Calculated properties

a-In2O3, H atom (neighbours In at 1.90 Å (which has 5 O), In at 2.03 Å (6 O); nearest O at 2.45 and 2.52 Å) at interstitial H (charge -1; as H on metal; nearest metals In at 1.9 Å, In at 2.0 Å, In at 2.8 Å, In at 2.8 Å and In at 3.3 Å) | HSE06 on r2SCAN geometries (remark: such values missed their lab check, which had only other elements; a learned potential made the glass; usually not the lowest form at this charge) | quadrupolar coupling C_Q(²H): 0.047 MHz | η (EFG): 0.30
amorphous In-Ga-Zn oxide (In:Ga:Zn = 2:1:3), Ga atom (neighbours O at 1.86, 1.89, 1.89 and 1.93 Å; H at 1.82 Å; nearest metal Zn at 2.87 Å; 1.82 Å from the defect) at an O vacancy holding two H (charge +2; as one H on metal and a hydroxyl; the missing O was bonded to 1 In and 3 Zn; nearest metals Zn at 1.7 Å, Zn at 2.2 Å, Zn at 2.2 Å, In at 2.5 Å and Zn at 3.0 Å) | HSE06 on r2SCAN geometries (remark: such values missed their lab check; a learned potential made the glass) | C_Q(⁷¹Ga): -10.1 MHz | η (EFG): 0.53
gas-phase reaction cyclo[C(CH2CH3)CH2CH2CHCHCH] → cyclo[C(CHCH3)CH2CHCHCHCH] + H2 | optB88-vdW//PBE0-D3(BJ) (remark: not checked against measurements) | heat of reaction, ΔH, at 298 K: 80.9 kJ/mol
BF3 on an initially clean (111) surface of CoSi2, topmost layers Si-Co-Si, coverage 0.91 per nm², reacted: split into BF2 (on Co) and F (on Si), 1 B-F bond opened | r2SCAN+rVV10 (remark: not checked against measurements; other products may be lower) | energy change on reactive adsorption of the gas-phase molecule (negative if exothermic): -0.50 eV
reaction Ta((CH3)3CN)(CH3NCH2)(N(CH3)2)2* → Ta((CH3)3CN)(N(CH3)2)2* + CH3NCH2* on Si-terminated TaSi2(10-12) | optB88-vdW//rev-vdW-DF2 (remark: this method puts whole depositions too far uphill) | energy change of the surface reaction, each species adsorbed on its own: -1.08 eV
amorphous oxide with a metal composition of In:Ga:Zn = 5:1:6, O atom (bonded to 1 In and 3 Zn; 2.51 Å from the defect) at an O vacancy holding one H (charge -1; as H on metal; the missing O was bonded to 2 In and 2 Zn; nearest metals In at 1.6 Å, In at 1.9 Å, In at 2.5 Å, Zn at 2.5 Å and Zn at 2.8 Å) | HSE06 on r2SCAN geometries (remark: such values missed their lab check; a learned potential made the glass; it may ionize in a larger cell; metals trap two of the electrons, and in HSE06 such forms are almost never as stable as charge +1; includes a lasting rearrangement of the glass) | ¹⁷O QCC (C_Q): 2.42 MHz
a-InGaZnO4, Ga atom (bonded to 5 O; 3.75 Å from the defect) at interstitial H (charge -1; as H on metal; nearest metals Ga at 1.6 Å, In at 2.1 Å, In at 2.7 Å, Zn at 3.3 Å and In at 3.4 Å) | r2SCAN (remark: not checked against measurements; a learned potential made the glass; usually not the lowest form at this charge; without the cell's charged background, about 0.2 eV higher per unit of positive charge; with the core hole its sign may differ) | initial-state Ga 1s core-level shift (CLS) from the mean Ga binding energy in the defect-free film: 0.24 eV | change in the atom's initial-state Ga 1s binding energy on introducing the defect: 0.05 eV
ζ-Nb2O5, Al in an interstitial position (Al(i)) | r2SCAN with HSE06 band edges + a polaron self-interaction correction (remark: a lower state may be missing; such peaks were too low in GaN) | Eem (radiative h⁺ capture, initial charge +2): 2.68 eV
β-Si3N4(0001) (NH2: 6.0 nm⁻², NH: 6.0 nm⁻²), etch step (*N)2(*NH)ZrF + HF(g) + H2O(g) → (*N)2ZrF2···*NH2 + H2O(g) (HF adding across the Zr-N back bond (to *NH), with H2O as the proton's relay; Zr in place of the reacting Si atom; the site also has a dative bond to *NH), simulation cell of 1.50 nm² | transition-state theory on HSE06-D3(BJ)//r2SCAN+rVV10 (remark: r2SCAN+rVV10 missed its lab check on barriers) | log10(k/s⁻¹) for barrier crossing from the adsorbed state at 25 °C: 6.8 | log10(k/s⁻¹) for barrier crossing from the adsorbed state at 250 °C: 9.4 | log10(k/s⁻¹) for barrier crossing from the adsorbed state at 600 °C: 10.7
reaction C2H4* → 2 CH2* on Si/Ti-terminated C54-TiSi2(131) (axes a < b < c) | rev-vdW-DF2 | C–C distance at the transition state (breaking bond): 2.16 angstrom | transition-state imaginary-mode wavenumber with immobile slab atoms, sign dropped: 378 1/cm | net Bader charge of the adsorbate at the transition state: -1.66 e | zero-point vibrational energy correction to the forward reaction barrier: -0.12 eV
a-HfO2 (6.7 OH/nm²), reaction [C4H9S]* + Hf(NMe2)4 → NMe2* + [C4H9S]Hf(NMe2)3 (Hf(NMe2)4 = tetrakis(dimethylamido)hafnium) at a full inhibitor layer of butanethiol (bound by BuSH + OH* → C4H9S* + H2O; 3.3 per nm²), A = 1.19 nm² per cell | r2SCAN+rVV10 (remark: not checked against measurements; one patch of a glass that a learned potential made) | adsorbed-product state energy with respect to the isolated reactants: -0.31 eV | E(separated products) − E(separated reactants): 0.03 eV
neutral Co atom interacting with a neutral Y atom in vacuum, lowest-energy state found, classical scattering from the repulsive branch, as a function of c.m. collision energy | scalar-relativistic PBE0 (remark: not checked against measurements) | transport cross-section σtr at E = 100 eV: 3.56 Å² | transport cross-section σtr at E = 300 eV: 2.33 Å² | transport cross-section σtr at E = 1000 eV: 1.34 Å² | transport cross-section σtr at E = 3000 eV: 0.700 Å²
polar o-HfO2 co-doped on the cation sublattice with La (3.12%) and Ta (3.12%), zero stress, single Hf30LaTaO64 SQS, homogeneous polarization switching via the tetragonal phase | r2SCAN+rVV10 (remark: not checked against measurements) | polarization switching barrier: 76.5 meV per formula unit | E_reversed − E_initial (dopants fixed in place): -3.8 meV per formula unit | half the switched polarization along c: 53.2 μC cm⁻²
CuInP2S6-type monolayer CuInP2S6, non-polar counterpart constrained to the polar unit cell, with -1% strain applied biaxially | PBEsol (remark: not checked against measurements) | total energy minus that of the polar form: 197.32 meV per 10-atom cell
CH adsorbed on Ir(111) precovered with 16.5 Si per nm², 1.03 nm² cell | r2SCAN+rVV10//rev-vdW-DF2 (remark: the same calculation in rev-vdW-DF2 missed its lab check on clean surfaces; the surface itself rearranges; the layer rearranges into a lower form than its reference; the layer has a lower arrangement that the search missed; the layer is metastable) | E_f (vs. CH4(g), H2(g)): -0.10 eV | ΔΔE_ads vs. clean surface (positive = weaker binding): -0.51 eV
CF3CHO/Ru(0001) | r2SCAN+rVV10//rev-vdW-DF2 (remark: the same calculation in rev-vdW-DF2 missed its lab check) | E_ads (negative if bound): -1.94 eV | formation energy (gas-phase reference states: H2O, CH4, HF, H2): 3.23 eV
reaction Rh(acac)* + O* → Rh* + CH3C(O)2CHC(CH3)O* on Rh(111), acac: acetylacetonate | harmonic transition-state theory on RPBE//rev-vdW-DF2 (remark: the saddle is only one stage's, and another may be higher; DFT didn't follow the whole path) | common logarithm of the rate constant of the forward reaction in s⁻¹ per site, at 200 °C and unit coverages: -4.0 | common logarithm of the rate constant of the forward reaction in s⁻¹ per site, at 300 °C and unit coverages: -1.2 | common logarithm of the rate constant of the forward reaction in s⁻¹ per site, at 400 °C and unit coverages: 0.8 | log10 of the reverse rate coefficient in s⁻¹ per surface site at 300 °C, for unit coverages of the reacting species: 10.3
freestanding Hf0.5Zr0.5O2 membrane with (101) faces and 7 cation layers, derived from the monoclinic P21/c polymorph, Hf planes alternating with Zr planes, no capping or adsorbates | r2SCAN+rVV10 (remark: not checked against measurements) | mean d(M–O_2c) at the surface: 1.99 angstrom | average Bader charge on surface O atoms bonded to 2 cations: -1.26 e | mean d(M–O_3c) at the surface: 2.12 angstrom | average Bader charge on surface O atoms bonded to 3 cations: -1.32 e | mean d(M–O_4c) at the surface: 2.19 angstrom | average Bader charge on surface O atoms bonded to 4 cations: -1.36 e
a-SiO2 (4.1 OH/nm²), N atom (bonded to 2 C and Hf; one of 3 alike) of intact adsorbed Hf(NEtMe)4, coverage 0.69 × 10¹⁴ cm⁻² | r2SCAN on r2SCAN+rVV10 geometries (remark: one small patch, and a learned potential made the glass; the surface is metastable, as it has a lower form; at best metastable, as a reacted form is lower) | N Bader charge (ground state): -1.27 e | atoms-in-molecules (AIM) charge on N with the core vacancy present and its charge counted: -1.20 e | extra electrons in the adsorbate's Bader volumes with the core hole relative to the ground state (overestimate of charge transfer): 0.08 | max–min spread in initial-state N 1s chemical shifts among like atoms: 0.43 eV
the gas-phase ion-pair formation e⁻ + TiCl2Br2 → TiCl2Br⁺ + Br⁻ + e⁻ | PBE0-D3(BJ)//ωB97X-D3(BJ) (remark: not checked against measurements) | thermochemical reaction threshold ΔE(0 K): 8.76 eV
neutral F atom interacting with a neutral Cr atom in vacuum, lowest-energy electronic solution found, vs. two non-interacting atoms | scalar-relativistic CCSD(T) (remark: not checked against measurements) | potential energy of interaction with the atoms 1 Å apart: 28.72 eV | potential energy of interaction with the atoms 1.1 Å apart: 16.29 eV | potential energy of interaction with the atoms 1.2 Å apart: 7.850 eV | potential energy of interaction with the atoms 1.3 Å apart: 2.182 eV | potential energy of interaction with the atoms 1.4 Å apart: -1.289 eV | potential energy of interaction with the atoms 1.5 Å apart: -3.291 eV
Ru(CH2C(CH)CH2) adsorbed on Al-terminated RuAl(100) | optB88-vdW//rev-vdW-DF2 (remark: the same calculation in rev-vdW-DF2 missed its lab check) | formation energy relative to Ru(s), CH4(g) and H2(g): 4.72 eV
the aqueous equilibrium [MoOF(OH)2(H2O)2] ⇌ [MoOF(OH)3]⁻ + H2O + H⁺ | ωB97M-V/SMD//B3LYP-D4 with 12 explicit outer waters (remark: this method missed its lab check; the method's mean absolute error on like measurements is 1.6 log units) | pKa (25 °C): 7.2 | ΔrG⦵(25 °C): 41.0 kJ/mol
additional lanthanum atom in the amorphous Si2N2O matrix, net charge +1, Fermi energy at midgap, cell average over ground-state sites | r2SCAN (remark: not checked against measurements; a learned potential made the glass; the guest binds to a flaw of the glass in some cells; the glass settled further in some cells) | formation energy with μ_La = E(bulk La): -2.79 eV | solution energy relative to an isolated La atom: -6.71 eV